First-principles data

* Ni3IrGe2Si2 in I4mm: SevenNet-0 (machine-learned potential) (remark: doubtful: the cell and its end members may not have kept one structure) energy relative to the composition-weighted average of Ni2GeSi and Ir2GeSi in their Pmm2 forms -17.67 meV atom⁻¹